First-principles data

[r2SCAN] Cd3MnFe4Ga4S16 (P-42m): modulus of rigidity (G) = 20 GPa, Young's modulus = 51 GPa
[r2SCAN] NiAs-type beryllium selenide: modulus of rigidity (G) = 21 GPa, Young's modulus = 60 GPa
[r2SCAN] Be3TiZr2Si3 (P63/mcm): modulus of rigidity (G) = 116 GPa, Young's modulus = 273 GPa